- Co7Ge3(310) surface [C2/m]: DFT (r2SCAN) workfunction 4.55 eV